Calculated properties

When OH-terminated a-HfO₂ (6.7 OH/nm² before exposure) after taking up 6.7 HCl/nm² (1.20 nm² supercell) is calculated with r2SCAN+rVV10 (remark: a rebuilt layer, which a real surface needn't reach; one patch of a glass that a learned potential made), the mean net atomic charge (Bader) before modification, surface Hf that gains 1 added Cl neighbours is 2.69 e, the mean Bader charge of surface Hf bonded to 1 added Cl, after modification is 2.68 e, the initial mean bond distance to back-bonded O neighbors, intact bonds, for surface Hf that takes up 1 added Cl is 2.113 Å and the mean Hf–O back-bond length after modification, intact back bonds of surface Hf bonded to 1 added Cl is 2.142 Å.
We ran r2SCAN-D4//ωB97X-D3(BJ) on the gas-phase dissociative electron attachment e⁻ + ReOCl2 → ReOCl + Cl⁻ (remark: not checked against measurements) and found that its thermochemical threshold E_th(0 K) is 0.85 eV.
When a Ga atom (neighbours O at 1.87, 1.90, 1.91 and 1.94 Å; nearest metal Ga at 2.69 Å; 1.67 Å from the defect) at an O vacancy (charge +1; the missing O was bonded to 2 Ga; nearest metals Ga at 1.7 Å, Ga at 1.9 Å, Ga at 3.0 Å, Ga at 3.5 Å and Ga at 3.6 Å) in amorphous Ga₂O₃ is calculated with LAK on r2SCAN geometries (remark: a learned potential made the glass; this form is never the stable one in HSE06), the s-projected atomic spin population (PAW sphere) is 0.006 electrons, the p-orbital spin population in the atom's PAW sphere is 0.015 electrons and the d contribution to the atomic spin moment inside the PAW sphere is 0.010 electrons.
We ran transition-state theory on HSE06-D3(BJ)//r2SCAN+rVV10 on the reaction OH* + BuPO3H2 → O2P(OH)Bu* + H2O (BuPO3H2 = butylphosphonic acid) on amorphous MoO3 with 4.1 OH per nm² (a model of molybdenum's native oxide) (1.46 nm² cell, gas at 10 Pa) (remark: r2SCAN+rVV10 missed its lab check on sticking probabilities; a higher saddle may lie on the way; no saddle was found; one patch of a glass that a learned potential made; the path is probably at a poor site) and found that its lg of the reactive collision probability at the surface at 250 °C is -0.5.
When H atom transfer from adsorbed SiH₂Cl to the Si-terminated (112) surface of tetragonal WSi₂, leaving SiHCl* is calculated with RPBE//rev-vdW-DF2, the energy barrier for the surface reaction from the adsorbed initial state is 0.59 eV.
When the reaction Si-H* + aniline → Si-NHPh* + H2 on H-passivated Si(100)-2×1 with each dimer atom bonded to one H (surface cell area 1.18 nm²) is calculated with rev-vdW-DF2//r2SCAN+rVV10 (remark: r2SCAN+rVV10 missed its lab check on barriers; a lower path may exist), the activation energy E_a referenced to the adsorbed state is 1.65 eV and the apparent activation energy relative to the separated reactants is 1.27 eV.
When Ca-Ta co-doped wurtzite AlN with 8.33% Ca and 4.17% Ta on the cation sites (unstressed, one Al₄₂Ca₄Ta₂N₄₈ SQS, uniform polarity inversion across the flat-layer hexagonal state) is calculated with r2SCAN+rVV10 (remark: this method missed its lab check; real films switch at far lower fields), the intrinsic E_c from the steepest slope of the path (forward) is 24.7 MV/cm and the intrinsic coercive field from the maximum slope of the switching path, backward is 25.0 MV/cm.
When one Zn adatom on free-standing monolayer 1H-MoS₂ with a 21.8° pentagon-heptagon tilt boundary containing Mo-Mo bonds is calculated with RPBE on r2SCAN+rVV10 geometries (remark: not checked against measurements; leaving the opening costs more), the permeation barrier across the sheet, referenced to the landing site is 0.99 eV.
We ran G0W0 from r2SCAN + r2SCAN relaxation energies on Rh on Si's site in 4H-SiC in P63mc (on the 2b site with 4 C neighbours at a mean 1.89 Å) (remark: less sure for a partly filled d or f shell; the host's gap may be too narrow; not converged with the cell's size; not checked against measurements) and found that its (+1/0) charge transition level above the VBM is 1.75 eV.
We ran transition-state theory on rev-vdW-DF2//r2SCAN+rVV10 on the reaction Ru(C6H6)(chd·H)* + H2 → Ru(chd·H)(H2)* + C6H6 (with further changes of bonds) on methylated amorphous SiO2 (a model of SiOCH), with 2.8 Si-CH3 and 1.4 OH per nm², carrying the product of O-H* + Ru(C6H6)(chd) → O-Ru(C6H6)(chd·H)* (1.45 nm² supercell, gas pressure 10 Pa) (remark: not checked against measurements; a lower path may exist; one patch of a glass that a learned potential made; the slab may have a lower form) and found that its activation energy for reaction out of the adsorbed state from the Arrhenius equation at 250 °C is 1.16 eV, its common logarithm of the forward reaction rate coefficient (per second, from the adsorbed state) at 250 °C is 1.0 and its lg of the reactive collision probability at the surface at 250 °C is -12.0.
When the reaction COH* → OH* + C* on Si-terminated hexagonal MoSi2(10-11) is calculated with optB88-vdW//rev-vdW-DF2 (remark: the same calculation in rev-vdW-DF2 missed its lab check), the energy barrier for the surface reaction from the adsorbed initial state is 0.69 eV.
When B at the Σ3 (112)[1-10] symmetric tilt grain boundary (coherent twin) in bcc Mo (1.37 solute atoms per nm²) is calculated with DFT (PBEsol) (remark: the same calculation in r2SCAN missed its lab check), the min. E_seg, E(most stable segregation site) − E(most stable site in bulk Mo) is -1.29 eV.
We ran DFT (r2SCAN) on tungsten aluminum boride MAB phase (remark: not checked against measurements) and found that its specific Sharvin conductance, (111) plane is 0.377 ×10¹⁵ S/m² and its orientation-averaged ballistic conductance per unit area is 0.328 ×10¹⁵ S/m².
We ran LAK on r2SCAN geometries on a Zn atom (bonded to 3 O; 3.54 Å from the defect) at an O vacancy (charge 0; the missing O was bonded to 2 Ga and 1 Zn; nearest metals Ga at 1.3 Å, Zn at 1.9 Å, Ga at 2.5 Å, Ga at 3.1 Å and Zn at 3.4 Å) in amorphous InGaZnO₄ (remark: such values missed their lab check; a learned potential made the glass) and found that its C_Q(⁶⁷Zn) is 53.2 MHz.
When an interstitial N₂ molecule in amorphous In-Ga-Zn oxide (In:Ga:Zn = 2:2:1) (next to a void, where at charge 0 it settles as molecular N₂, one N forming a 2.25 Å bond to Zn and the other lacking metal bonds, Fermi level at the bottom of the conduction band, N₂ gas as the reference state) is calculated with hybrid DFT (HSE06) (remark: a learned potential made the glass; not checked against measurements; without dispersion; one site in one model; includes a lasting rearrangement of the glass), the charged-state formation energy (q = 0) is 1.12 eV.
When the H-transfer step from adsorbed BHCl₂ to the Co(0001) surface, BHCl₂* → BCl₂* + H* is calculated with harmonic transition-state theory on r2SCAN+rVV10//rev-vdW-DF2 (remark: the same calculation in rev-vdW-DF2 missed its lab check on barriers), the log10 k_f(200 °C) in s⁻¹ is 11.0, the log10 k_f(300 °C) in s⁻¹ is 11.5, the log10 k_f(400 °C) in s⁻¹ is 11.8, the lg(k_rev/s⁻¹) at 300 °C, site-normalised, unit coverages is 12.7 and the log10 γ at 300 °C, γ = reaction probability per gas-surface collision is 0.0.